Simulation summary

When the MoNbAs₂S₄(001) surface in P2/m, No. 10 is calculated with r2SCAN, the work function is 6.2 eV.

When the ThScN₂(101̄4) surface in R3̄m, No. 166 is calculated with r2SCAN, the work function is 1.9 eV.